First-principles data

PBE+D3(BJ) gives ordered Sn0.5Ge0.5Se2 (P-3m1) a volume of 23.4 A^3/atom.